At the rev-vdW-DF2//r2SCAN+rVV10 level, the reaction O-H* + GeF4 → O-GeF3* + HF (first ligand exchange) on α-cristobalite SiO<sub>2</sub>(101) slab with 4.9 single Si–OH groups per square nanometer of surface (cell area 1.63 nm²) (remark: r2SCAN+rVV10 missed its lab check on barriers; the saddle covers only part of the step) shows a transition-state energy above the adsorbed reactants of 0.44 eV, an E<sub>TS</sub> relative to the separated reactants of -0.03 eV and an overall ΔE‡ including the desorption step (greatest rise from any state to any that follows it) of 0.52 eV.